1. a-InGaZnO$_4$ at a low density of 5.24 g/cm³, O atom (bonded to 2 In and 1 Zn at 2.03 to 2.17 Å), undefected host, quenched structure no. 2: r2SCAN (remark: such values missed their lab check; a learned potential made the glass) ¹⁷O C_Q 4.15 MHz, EFG asymmetry parameter η 0.74